Formula; Method; Spacing [Å]
Ni(111) on ZrO2-ended BaZrO3(001) (cubic perovskite structure); r2SCAN+rVV10; 2.19
Sr (111)/C (001) (diamond structure) stack; r2SCAN+rVV10; 1.81
Cu(001) on Sr-ended SrSnO3(010) (orthorhombic perovskite structure); r2SCAN+rVV10; 2.33
Ga (010)/C (0001) (graphite structure) stack; r2SCAN+rVV10; 3.61